Crystal & Space group & Case & Functional & Remark & CQ(¹¹⁵In) [MHz] & EFG asymmetry (Vxx − Vyy)/Vzz \\
\hline
bixbyite In2O3 & Ia-3 & Ru on In's site, charge +2, spin 3/2, on the In site with 6 O at a mean 2.18 Å, about S6 symmetry, nucleus: In with 6 O at 2.10 to 2.33 Å, 3.36 Å from the atom with the most spin, mean of 6 alike & HSE & the sign means little, as η is near 1 & 176 & 0.95 \\